## rhombohedral perovskite lanthanum aluminate, Ni_i center
HSE06 hybrid DFT results
remark: a lower state may be missing; this method missed its lab check on levels
luminescence band width at 300 K for capture of an electron by the defect with charge +2: 0.82 eV

## ordered AlSb0.125As0.875 (space group #216), Na_Al center, an ordered alloy, on the 16e site with 4 As neighbours at a mean 2.48 Å
HSE06 hybrid DFT results
luminescence band width at 300 K for capture of an electron by the defect with charge -1: 0.27 eV